Crystal  Space group  Method  Remark  Atomic volume [Å³/atom]
trigonal CCr₂N₂Nb  P3m1, No. 156  PBEsol  -  9
monoclinic C₂Si₃  Cm, No. 8  GFN1-xTB (tight binding)  -  13
rhombohedral Au₃InO₂  R-3m, No. 166  SevenNet-0 (machine-learned potential)  doubtful: it relaxed to a cell whose proportions differ from the given one's by over 8%  20
Ge3Hf3N8  Pm  PBEsol  -  14